Computed values

Crystal	Symmetry	Case	Functional	Result
RuPtAl2	P4/mmm	-	SG4	density of states within about 0.4 eV of the Fermi level 0.197 states/eV per atom; energy of mixing from RuAl and PtAl in the Pm-3m structure -146.5 meV/atom
Zr3Pt	Pm-3n	using the Ti3Pt cell parameters	HSE03	density of states within about 0.2 eV of the Fermi level 0.788 states/eV per atom
Cs2Bi2O5	P1	under uniaxial strain of -2.25% in the [100] direction	HSEsol	computed smallest direct gap 2.438 eV
WMo2	P-1	-	HISS	density of states within about 0.2 eV of the Fermi level 0.337 states/eV per atom